First-principles data

LiBGeS4 in I-4 (I-4 order with 78% unlike pairs) was studied in r2SCANh (remark: doubtful: it includes the strain energy of another functional's geometry), where its E − E(I-4 order, 100% unlike pairs) equals 36.75 meV/atom.